1. Ni(iPr-amd)2 adsorbed on Ni/Si-terminated NiSi(111) precovered with 3.9 CH3 per nm², 1.54 nm² cell, iPr-amd: N,N'-diisopropylacetamidinate: rev-vdW-DF2 (remark: an adsorbed state may be short-lived) q_Bader(ads) 0.15 e, ΔΦ_ads -0.40 eV, largest harmonic frequency of the adsorbed species 3081 cm-1
2. NO over fluorinated c-In2O3(111) (bixbyite, 3.4 F_br per nm²), molecular adsorption, coverage 0.56 nm⁻²: r2SCAN+rVV10 (remark: a self-trapped state could be lower; the gap nearly closes, so it's sensitive to the cell and method; a bond of the surface opens) total Bader charge summed over the adsorbate atoms, net of nuclear charge -0.11 e, adsorbate-induced shift of the vacuum level -0.20 eV, size of the Hirshfeld-partitioned spin moment on the adsorbed species 0.01 μB
3. F adatom on Si-terminated IrSi(011) (b < a < c setting) with 5.1 F nm⁻² preadsorbed, slab area 1.57 × 10⁻¹⁴ cm² per cell: rev-vdW-DF2 (remark: the surface itself rearranges; the layer rearranges into a higher form than its reference, and a lower one may exist; an adsorbed state may be short-lived) q_Bader(ads) -0.84 e, ΔΦ_ads 0.06 eV, largest harmonic frequency of the adsorbed species 657 cm-1
4. OH adsorbed on Ir(211) precovered with 1.6 hfac per nm², 1.82 nm² cell, hfac: hexafluoroacetylacetonate: rev-vdW-DF2 q_Bader(ads) -0.38 e, ΔΦ_ads -0.07 eV, largest harmonic frequency of the adsorbed species 3580 cm-1
5. CH3OH on Me-amd-precovered Rh(111) (2.5 Me-amd/nm²), 1.57 nm² cell, Me-amd: N,N'-dimethylacetamidinate: rev-vdW-DF2 q_Bader(ads) -0.09 e, ΔΦ_ads 0.16 eV, largest harmonic frequency of the adsorbed species 3316 cm-1
6. CH3N on the Al/Cu-terminated (101) facet of the θ phase of CuAl2: rev-vdW-DF2 q_Bader(ads) -1.42 e, adsorption-induced work function change at a coverage of one adsorbate per 1.41 nm² -0.19 eV, largest harmonic frequency of the adsorbed species 2972 cm-1
7. CHCHCHCHCHCH adsorbed on the Pt (111) facet: rev-vdW-DF2 q_Bader(ads) -0.01 e, adsorption-induced work function change at a coverage of one adsorbate per 1.29 nm² -1.14 eV, largest harmonic frequency of the adsorbed species 3049 cm-1
8. OH adsorbed on Mo(321) precovered with 5.4 I per nm², 1.11 nm² cell: rev-vdW-DF2 q_Bader(ads) -0.61 e, ΔΦ_ads -0.10 eV, largest harmonic frequency of the adsorbed species 3564 cm-1
9. Al(N(CH3)2)3 adsorbed on Al/Ni-terminated NiAl(110) precovered with 1.2 iPr-dad per nm², 1.64 nm² cell, iPr-dad: 1,4-diisopropyl-1,4-diazabutadiene: rev-vdW-DF2 q_Bader(ads) -0.39 e, ΔΦ_ads -0.22 eV, largest harmonic frequency of the adsorbed species 3062 cm-1
10. SiH3Cl adsorbed on Ni-terminated δ-Ni2Si(100) (axes b < a < c) precovered with 22.9 Ni per nm², slab area 1.05 × 10⁻¹⁴ cm² per cell: rev-vdW-DF2 (remark: an adsorbed state may be short-lived; it may split as it lands) q_Bader(ads) 0.04 e, ΔΦ_ads 0.44 eV, largest harmonic frequency of the adsorbed species 2119 cm-1
11. GeH4 adsorbed on GaN(0001), with NH2 on three in four of the top Ga atoms and NH3 on the rest, coverage 0.95 per nm², intact: r2SCAN+rVV10 (remark: the slab has an unscreened polarization field) total Bader charge summed over the adsorbate atoms, net of nuclear charge 0.00 e, adsorbate-induced shift of the vacuum level 0.07 eV
12. CH3O adsorbed on Ru(0001) precovered with 5.9 O per nm², 1.02 nm² cell: rev-vdW-DF2 q_Bader(ads) -0.40 e, ΔΦ_ads -0.64 eV, largest harmonic frequency of the adsorbed species 3028 cm-1